DFT results

Q: What does PET-OMAD-S (machine-learned potential) give for ZrTi2Pd5 (space group P4mm)?
A: The V/N is 15.7 A^3/atom.

Task: estimate the r2SCAN+D3(BJ)-ATM result for Sr2HfTiO6 (space group P4/mmm, No. 123) (at 10 GPa).
Answer: V/N 12.3 A^3/atom

Task: estimate the PBEsol result for MgHg2Zn2Se5 (space group I-4m2, No. 119).
Answer: V/N 25.6 A^3/atom

Task: estimate the PBEsol result for Pd6In2SnSb (space group P-6m2, No. 187).
Answer: V/N 18.4 A^3/atom